compound  space group  method  near-Fermi-level density of states (DOS, window half-width ≈ 0.4 eV) [states/eV per atom]
AgCuSb  No. 129  HSE12  0.239
Ba6Sn2PbGe3  C2  HISS  0.274
Ga2AlBi3  No. 25  WC  0.103
Au3Ga3S3Te2Se  No. 157  DFT (LDA)  0.371